DFT results

Calculations on aqueous [Cu(C5H7O2)2(H2O)] (square pyramidal, doublet, ligand bound by 4 carbonyl O; ligand, in any protonation state: acetylacetonate) with B3LYP-D4/C-PCM with 12 explicit outer waters yield a mean Cu–O bond length to the ligand's carbonyl group of 1.963 Å, an average Cu–OH₂ bond length of 2.317 Å, a number of hydrogen bonds accepted from the solute by outer-shell water molecules of 2 and a number of hydrogen bonds accepted from outer-sphere water molecules of 5.